DFT results

We ran GGA-PBEsol on an ordered alloy with Ti on 1 of 16 Mo sites in Mo (Im-3m) (neutral Mo15Ti cell of symmetry Pm-3m, in tension along [100], other stresses relaxed) and found that its true tensile stress (at 1% tensile strain) is 3.67 GPa, its true tensile stress (at 2.5% tensile strain) is 8.86 GPa, its true tensile stress (at 5% tensile strain) is 16.7 GPa, its true tensile stress (at 7.5% tensile strain) is 23.2 GPa, its true tensile stress (at 10% tensile strain) is 27.8 GPa and its true tensile stress (at 12.5% tensile strain) is 30.1 GPa.